Calculated properties

[PBEsol] Ti6GaAs [P-6m2], -1% biaxial strain in the (0001) plane: a = 5.551 Å, c-axis lattice parameter = 4.591 Å, ρ = 5.854 g cm⁻³, mean nearest-neighbour distance = 2.743 Å, d_min(Ga–first shell) = 2.776 Å, longest Ga bond length in the first coordination shell = 2.790 Å